Simulation summary

When a surface Mo atom (bonded to O and 10 Mo, and to Cl of the adsorbate; 1.1 Å below the adsorbate-free surface's top heavy atom; one of 4 alike) beside reacted HfCl4 (split into Cl3Hf (on Mo and O) and Cl (on Mo)) on Mo(110) surface with a 1/2 ML (2×1) oxygen overlayer in threefold sites (at a coverage of 0.89/nm²) is calculated with r2SCAN+rVV10 (remark: other products may be lower), the bond length Mo-O is 2.35 Å, the shortest bond length Mo-Mo is 2.56 Å, the longest bond length Mo-Mo is 3.27 Å and the bond length Mo-Cl (to the adsorbate) is 2.64 Å.